When unstrained CrPt (P4/mmm) is measured, the ordered moment is 2.2 μB (for Cr, neutron diffraction). When CrPt (Pmma) (-2% biaxial strain in the (001) plane) is calculated with r²SCAN, the average DOS within approximately ±0.4 eV of the Fermi level is 0.979 states/eV per atom, the highest spin moment of any atom is 3.023 μ_B, the energy difference ΔE with respect to the unstrained lattice is 12.34 meV atom⁻¹ and the average in-plane normal stress (+ tensile, − compressive) is -7.126 GPa.